At the WC level, InZnPtMg in F-43m, no. 216 shows a density of electronic states g(E) within roughly 0.2 eV on either side of the Fermi level of 0.299 states/eV per atom and a mean Fermi velocity ⟨vF⟩ of 10.83 10⁵ m/s.